DFT results

[r2SCAN] InAlSn2 (P4/mmm): atomic volume = 24.7 Å3/atom
[r2SCAN] Cu5Ge (R32), +1.6% biaxial strain in the (0001) plane: computed energy band gap = 0.00 eV